Formula, Space group, Case, measured, Functional, E_form [eV per atom]
FeB-type LaSi, -, -, "formation enthalpy = -130 kJ/mol, or -0.65 eV/atom (298 K)", r2SCAN, -0.80
Mg11InSe4S8, P1, -, -, r2SCANh, -1.50
Li2TeO4, R-3c, -, -, r2SCAN, -1.54
BiZnInOF6, P21/c, -, -, r2SCAN+rVV10, -2.49
Ta2O5, I4/mmm, no spin, "Ta2O5 (β): formation enthalpy = -489 kcal/mol (powder, 298.15 K, combustion bomb calorimetry)", HSE06, -2.91
Cs2CuNbTe4 (cesium copper niobium telluride), C2, -, -, r2SCAN, -0.85
Mg2SnSiAs4, I-4, -, -, r2SCAN+rVV10, -0.40
NaAlSiTeSe2S, P1, -, -, r2SCAN+rVV10, -0.86
intermetallic ScCo7Ga16, P1, -, -, r2SCAN, -0.18
CaY2O4 (calcium yttrium oxide), Fd-3m, -, -, r2SCAN, -3.63
ScTiSb, P-62m, -, -, r2SCAN+rVV10, -0.77
V2Ni2Pt, Immm, -, -, r2SCAN, -0.35
Sb3O4F7, P21/m, -, -, r2SCAN+rVV10, -2.05
intermetallic VRu3, R-3m, -, -, r2SCAN, -0.04
NaBiTi2O6, I4mm, -, -, r2SCAN, -2.64
TlBi4Sb3I22, P-1, -, -, r2SCAN, -0.47
RbBa2Ni5Ge5 (rubidium barium nickel germanide), P4/nmm, -, -, r2SCAN+rVV10, -0.41
Lu6MgPt7, R-3, -, -, MS2, -1.13
Sc2WRe5N12 (scandium tungsten rhenium nitride), Amm2, -, -, r2SCAN, -0.67
Mg2Cd3TeS4, I-4m2, -, -, r2SCAN+rVV10, -1.05
NdTe2 (neodymium telluride), P4/nmm, -, -, r2SCAN+rVV10, -1.49
intermetallic Mn2FePt5, P4/mmm, -, -, r2SCAN, -0.52
Ca3MgCdO5 (calcium magnesium cadmium oxide), I4mm, -, -, r2SCAN, -2.71
Nd2O3, P-3m1, no spin, Nd2O3 (P-3m1): formation enthalpy = -442 kcal/mol (298 K), r2SCAN, -3.61
Nb6Si2O11, P-3m1, -, -, r2SCAN, -2.56
Sr4TiGeV2O12, P4/mmm, -, -, r2SCAN+U, -2.97
CsAg2VSeS3, Pna21, -, -, r2SCAN+rVV10, -0.79
Zn5Al9, R-3m, -, -, r2SCAN, 0.03
Ra2PdO3 (radium palladium oxide), Immm, -, -, r2SCAN+rVV10, -2.10
Na5O2(OH), Cmc21, -, -, r2SCAN+rVV10, -1.38
MgNiGa2(BO3)4, P-1, -, -, r2SCAN, -2.21
CuPt3O6 (copper platinum oxide), Cmmm, -, -, r2SCAN, -0.65